DFT results

## 4H-SiC [P63mc], carbon on the silicon site paired with a magnesium-on-silicon substitution, 4H polytype, charge -1, spin 1/2, on the quasi-cubic site of Si and the quasi-cubic site of Si, about C1 symmetry, nucleus: C with 1 C at 1.57 Å, 2 Si at 1.92 to 1.93 Å and 1 Mg at 2.26 Å, with the most spin
DD-PBE0 on HSE06 geometries results
¹³C Fermi contact term a: 62.1 MHz
dipolar part of the ¹³C hyperfine interaction, (A∥ − A_iso)/2: 55.5 MHz
Voronoi spin population of the atom: 0.579 electrons

## gas-phase ion-pair formation e⁻ + MoO2H(iPr-amd) → Mo(O)H(iPr-amd)⁺ + O⁻ + e⁻, iPr-amd: N,N'-diisopropylacetamidinato
r2SCAN-D4//ωB97X-D3(BJ) results
remark: not checked against measurements
thermochemical reaction threshold ΔE(0 K): 11.41 eV

## amorphous InGaZnO_x (In/Ga/Zn molar ratio 1/4/1), In atom (neighbours O at 2.04, 2.15, 2.18 and 2.18 Å; H at 1.80 Å; nearest metal Zn at 2.85 Å; 1.8 Å from the defect) at interstitial H (charge -1; as H on metal; nearest metals In at 1.8 Å, Ga at 2.2 Å, Ga at 2.5 Å, Ga at 2.7 Å and In at 2.8 Å)
LAK ΔSCF on r2SCAN geometries results
remark: not checked against measurements; a learned potential made the glass; usually not the lowest form at this charge; includes a lasting rearrangement of the glass; without the cell's charged background, about 0.2 eV higher per unit of positive charge
ΔBE(In 3d) relative to the In mean in the defect-free film: -0.52 eV

## zincblende Si0.5Ge0.5, iron-on-silicon substitution, an ordered alloy, charge 0, spin 2, about C3v symmetry, nucleus: Ge with 3 Si at 2.39 to 2.40 Å and 1 Fe at 2.47 Å, 2.47 Å from the atom with the most spin
PBEsol on HSE06 geometries results
remark: not a gapped ground state in this method; the isotropic part lacks core polarization
isotropic ⁷³Ge hyperfine constant: 1.34 MHz
⁷³Ge axial hyperfine parameter b (defined by A∥ = a + 2b): 0.45 MHz

## (2×2)-O_hcp/Ru(0001) at θ_O = 0.25, C atom (bonded to 2 H, N and C; C-N 1.49 Å, C-C 1.52 Å; one of 2 alike) of intact adsorbed SiH2(NEt2)2, θ = 0.57 nm⁻²
r2SCAN on r2SCAN+rVV10 geometries results
remark: partly dissociated, with a bond stretched by over 18%; at best metastable, as a reacted form is lower; a bond of the surface opens
C Bader charge (ground state): 0.30 e
Q_Bader of C (final state, incl. core-hole charge): -0.76 e
adsorbate Bader electron gain in the core-hole state (overstates charge transfer): 0.52
initial-state ΔBE(C 1s) range across like atoms (max − min): 0.18 eV

## clean (111) surface of copper, C atom (bonded to 3 H and C; one of 2 alike) of intact adsorbed Et2S, θ = 1.14 nm⁻²
r2SCAN ΔSCF on r2SCAN+rVV10 geometries results
remark: not checked against measurements; the hole is probably overscreened in this small cell
core-level C 1s binding-energy shift (relative to C bonded to 3 H and C in gaseous Et2S, after adding the adsorbate-free surface's work function): -0.37 eV
final-state (screening) part of the C 1s shift (relative to C bonded to 3 H and C in gaseous Et2S, after adding the adsorbate-free surface's work function): -1.85 eV

## otherwise H-covered Si(001)-2×1, band of the Si-Cl stretch of Cl bonded to Si (2 modes per cell) at the reacting site after the step SiH2Cl2(g) → SiH2Cl* + Cl* (at the two atoms of one dimer (bare Si and bare Si)), 2.4 nm² cell
rev-vdW-DF2 results
remark: the product may have lower forms
d_avg of the bonds involved in the stretching mode: 2.090 Å

## monoclinic HfO2 [P21/c], calcium-on-hafnium substitution paired with hydrogen in an interstitial position, net spin moment: 1 μB for charge +2, 0 μB for charge +1
DD-r2SCAN results
remark: the same atoms are lower as another defect; the host also self-traps holes; from an extrapolated curve; such barriers missed their lab check, and real ones can be far lower
classical activation energy for hole capture at charge +1, from the CC diagram: 0.05 eV
Marcus barrier for hole capture in charge state +1: 0.06 eV

## w-AlN, scandium-on-aluminum substitution paired with a nitrogen vacancy defect, charge -2, spin 1/2, about C1 symmetry, nucleus: N with 4 Al at 1.85 to 1.98 Å, 3.55 Å from the atom with the most spin
DD-PBE0 on HSE06 geometries results
isotropic ¹⁴N hfcc: 22.9 MHz
nitrogen-14 anisotropic hyperfine parameter (A∥ − a)/2: 2.09 MHz
quadrupolar coupling constant C_Q for nitrogen-14: -0.28 MHz
Voronoi spin population of the atom: 0.049 electrons

## Ruddlesden-Popper-type Sr4Ti3O10 with lead substituting for 1 of the strontium atoms in 2 formula units, stress-free, space group P1, the ideal Ruddlesden-Popper cell's axes a ≤ b, single domain at 0 K and fixed strain
r2SCAN+rVV10 with PBEsol's Born charges and ε∞ results
remark: this method missed its lab check; the cell is polar, so this may be a frozen ferroelectric's response
dielectric constant along a between fields of ±1 MV/cm: 165
induced polarization P_ind (1 MV/cm, E ∥ a, stiffer sense): 14.39 μC/cm²
a-axis stored energy density U at 1 MV/cm for the stiffer polarity: 5.65 J/cm³
electric-field-induced polarisation at 1 MV/cm along the softer of the ±a directions: 14.60 μC/cm²
energy stored per unit volume at 1 MV/cm along a, in the more easily polarised sense: 5.71 J/cm³

## clean (0001) surface of Co, reaction BH3 → BH2* + H* (dissociative adsorption), surface supercell of 0.84 nm²
transition-state theory on r2SCAN+rVV10 results
remark: this method missed its lab check on barriers
log10 of the rate constant in s⁻¹ from the adsorbed state at 100 °C: 10.4
log10 of the rate constant in s⁻¹ from the adsorbed state at 200 °C: 11.1
log10 of the rate constant in s⁻¹ from the adsorbed state at 300 °C: 11.5
log10 of the rate constant in s⁻¹ from the adsorbed state at 400 °C: 11.9

## bare α-quartz SiO2(0001), closed by siloxane bridges, one impact of a neutral 25 eV Ne atom, incident along the normal, aimed at a point 0.1 Å from the highest Si atom, on a line that passes 1.57 Å from O at the top and 1.51 Å from O 0.1 Å below the top, slab at 0 K, at the moment of the greatest force on the projectile
r2SCAN molecular dynamics results
remark: one trajectory, not a mean
force F exerted on the projectile: 54.7 eV/Å
distance r from the incident particle to the nearest Si atom: 1.18 Å
projectile position along the inward surface normal, with the highest host atom as zero: -0.44 Å
E_kin of the projectile: 1.91 eV